Disorder due to antisite defects in ruthenium monosilicide in No. 221 (chemical long-range order 0.75 on a scale from 0 for random to 1 for ordered) was studied in PBEsol (remark: the lattice partly rebuilt itself on relaxing; a cell changed shape, which a film might not allow; not fully relaxed), where its closest Ru···Ru contact equals 2.43 Å, its closest Ru···Si contact equals 2.25 Å and its closest Si···Si contact equals 2.27 Å.